DFT results

Within HSE06, wurtzite Al0.75Sc0.25N with 16.7% Gd on the cation sublattice (σ = 0, single SQS configuration, Al28Sc12Gd8N48) is found to have a basal-plane static dielectric constant at fixed strain of 10.30 and a clamped static relative permittivity along the c axis of 14.14.